- SrCuSn2, (001) surface slab, about 9 Å thick, with Pb for the outermost Sn: HSE06 hybrid DFT work function 3.90 eV
- HfCrP [P-62m, no. 189]: r2SCAN+rVV10 density of states within about 0.4 eV of the Fermi level 0.627 states/eV per atom
- ordered W0.75Mo0.25Se1.75Te0.25 [Pm, no. 6]: r2SCAN+D3(BJ) lattice constant a 5.756 Å, lattice constant b 3.328 Å, lattice constant c 13.26 Å
- Pd12In3Sb [P4/mmm, no. 123], V_Pd⁰ defect (site 1 of 5), 32-atom cell, from the pure elements: MACE-MPA-0 (machine-learned potential) formation energy 1.09 eV